interstitial Li atom in Si-rich hydrogenated amorphous silicon nitride (a-SiN:H) containing 13 at.% H, q = +1, average of the lowest-energy sites of the cells | r2SCAN (remark: the glass is a bond-switching model) | net magnetic moment (spin): 0 μ_B
free-standing puckered SnS ML with Cl at one S site | HSE06 (remark: such sites, shapes and spins missed their lab check) | μ_spin, net, at charge +1: 0.0 μ_B | shortest Cl–Sn interatomic distance at charge +1: 2.62 Å | net Bader charge of Cl in the +1 charge state: -0.71 e | μ_spin, net, at charge 0: 1 μ_B | shortest Cl–Sn interatomic distance at charge 0: 2.59 Å | net Bader charge of Cl in the 0 charge state: -0.71 e
O-deficient site (V_O) with added H close to the a-Al₂O₃/a-InGaZnO₄ interface, 2.4 Å from interface 1 on the amorphous InGaZnO₄ side | HSE06 (remark: one site in one model) | net magnetic moment (spin only) in charge state +1: 0.00 μ_B | shortest interatomic distance from the H atom to a bonded neighbour, Ga, charge state +1: 1.641 Å | atomic charge of H in the intrinsic atomic orbital basis, charge state +1: -0.25 e
interstitial S inside the layer in free-standing monolayer MoSSe (Janus 2H) | HSE06 (remark: the same atoms are lower as another defect; such sites, shapes and spins missed their lab check) | μ_spin, net, at charge +2: 0.0 μ_B | μ_spin, net, at charge +1: 1 μ_B | μ_spin, net, at charge 0: 0.0 μ_B | μ_spin, net, at charge -1: 1 μ_B
SiO₂ on (001) silicon (model 4), Si dangling bond (backed by three Si, a model of the Pb1 centre) near the interface, 0.8 Å on the silicon side of interface no. 2 | HSE06 (remark: one site in one model) | net magnetic moment (spin only) in charge state +1: 0.00 μ_B | nearest-neighbour distance of the Si atom (Si–Si), q = +1: 2.327 Å | atomic charge of Si in the intrinsic atomic orbital basis, charge state +1: 0.16 e
C on S's site beside a vacancy of S in the same plane in free-standing monolayer 2H-MoS2 | HSE06 (remark: such sites, shapes and spins missed their lab check) | μ_spin, net, at charge +1: 1 μ_B | shortest C–Mo interatomic distance at charge +1: 1.98 Å | net Bader charge of C in the +1 charge state: -0.88 e | μ_spin, net, at charge 0: 0.0 μ_B | shortest C–Mo interatomic distance at charge 0: 2.01 Å | net Bader charge of C in the 0 charge state: -0.88 e
H interstitial near the nitrided SiO₂/4H-SiC interface on the polar faces, 4.9 Å into the 4H-SiC from interface 1, the Si face, (0001), of 4H-SiC against nitrided SiO2, bonded to 1 C + 1 Si at charge +1, bonded to 2 Si at charge -1 | HSE06 (remark: one site in one model) | net magnetic moment (spin only) in charge state 0: 1 μ_B | atomic charge of H in the intrinsic atomic orbital basis, charge state 0: 0.01 e | largest Hirshfeld atomic magnetic moment, on H, in charge state 0: 0.28 μ_B
P on Se's site beside a vacancy of Se across the layer in free-standing monolayer 2H-WSe2 | HSE06 (remark: such sites, shapes and spins missed their lab check) | μ_spin, net, at charge -1: 0.0 μ_B | shortest P–W interatomic distance at charge -1: 2.41 Å | net Bader charge of P in the -1 charge state: -0.62 e